Within r2SCAN+rVV10, the reaction Si-O + NH3 → Si-NH2 + H-O of one molecule with one Si-O bond in organosilicate glass (SiCOH) with one methyl group to three Si (modelled as Si30C10O55H30) (at one 1.63 Å bond picked for a low transition state, with the attacked Si bonded to 4 O, and the leaving O to 2 Si at an angle of 126° to the bond, before the molecule comes) (remark: the glass is a bond-switching model) is found to have a q_Bader(attacked Si) of 3.26 e and a net Bader charge on the departing O of -1.63 e.

The reaction Si-O + HF → Si-F + H-O of one molecule with one Si-O bond in organosilicate glass (SiCOH) with one methyl group to each Si (modelled as Si22C22O33H66) (at one 1.63 Å bond picked for a low transition state, with the attacked Si bonded to 3 O and 1 C, and the leaving O to 2 Si at an angle of 132° to the bond, before the molecule comes) was studied in r2SCAN+rVV10 (remark: the glass is a bond-switching model), where its q_Bader(attacked Si) equals 3.16 e and its net Bader charge on the departing O equals -1.64 e.

The reaction Si-N + H2 → Si-H + H-N of one molecule with one Si-N bond in amorphous hydrogenated silicon carbonitride (a-SiCN:H) containing 39 at.% hydrogen (Si36N22C28H54 model) (at one 1.77 Å bond picked for a low product, with the attacked Si bonded to 1 H, 1 N and 2 C, and the leaving N to 1 H and 2 Si at angles of 114° and 121° to the bond, in the product) was studied in r2SCAN+rVV10 (remark: the glass is a bond-switching model), where its q_Bader(attacked Si) equals 2.70 e, its net Bader charge on the departing N equals -1.60 e, its net atomic charge of the molecule's attacking H from Bader analysis equals -0.66 e and its transferred-H Bader charge equals 0.40 e.

Within r2SCAN+rVV10, the reaction Si-F + H2 → Si-H + HF of one molecule with one Si-F bond in fluorosilicate glass (SiOF) with 7% F (modelled as Si36F8O68) (at one 1.59 Å bond picked as typical, with the attacked Si bonded to 1 F and 3 O, and the leaving F to 1 Si, at the transition state) (remark: the glass is a bond-switching model) is found to have a q_Bader(attacked Si) of 3.21 e, a net Bader charge on the departing F of -0.77 e, a net atomic charge of the molecule's attacking H from Bader analysis of -0.48 e and a transferred-H Bader charge of 0.46 e.

The reaction Si-CH3 + H2 → Si-H + CH4 of one molecule with one Si-CH3 bond in methyl-terminated OSG (SiCOH) with Me/Si ≈ 0.67 (Si27C18O45H54 cell) (pristine host without the molecule, one typical scissile bond (1.83 Å), target Si bearing 3 O and 1 C, leaving-group C attached to 3 H and 1 Si at 109°, 111° and 112° to the scissile bond) was studied in r2SCAN+rVV10 (remark: the glass is a bond-switching model), where its q_Bader(attacked Si) equals 3.16 e and its net Bader charge on the departing C equals -0.78 e.

The reaction Si-N + H2O → Si-OH + H-N of one molecule with one Si-N bond in silicon-rich hydrogenated amorphous silicon nitride (SiN:H) with 13% H (modelled as Si52N56H16) (at one 1.81 Å bond picked for a low product, with the attacked Si bonded to 1 H, 2 N and 1 Si, and the leaving N to 3 Si at angles of 107° and 133° to the bond, with the molecule beside it, before it reacts) was studied in r2SCAN+rVV10 (remark: the glass is a bond-switching model), where its q_Bader(attacked Si) equals 2.22 e, its net Bader charge on the departing N equals -2.29 e, its Bader charge on the O atom of the molecule equals -1.26 e and its transferred-H Bader charge equals 0.61 e.

The reaction Si-O + HF → Si-F + H-O of one molecule with one Si-O bond in densified amorphous SiO2 (at one 1.63 Å bond picked as typical, with the attacked Si bonded to 4 O, and the leaving O to 2 Si at an angle of 148° to the bond, with the molecule beside it, before it reacts) was studied in r2SCAN+rVV10 (remark: the glass is a bond-switching model), where its q_Bader(attacked Si) equals 3.26 e, its net Bader charge on the departing O equals -1.62 e, its Bader charge on the F atom of the molecule equals -0.80 e and its transferred-H Bader charge equals 0.74 e.

The reaction Si-N + H2O → Si-OH + H-N of one molecule with one Si-N bond in a-SiN:H with 20 at.% H (Si44N62H26 model) (at the product geometry, for one 1.8 Å bond chosen as representative, which had 4 N around the attacked Si and 3 Si around the leaving N, at 113° and 140° to the bond) was studied in r2SCAN+rVV10 (remark: the glass is a bond-switching model; the attacked bond doesn't fully break), where its q_Bader(attacked Si) equals 3.11 e, its net Bader charge on the departing N equals -1.99 e, its Bader charge on the O atom of the molecule equals -1.41 e and its transferred-H Bader charge equals 0.45 e.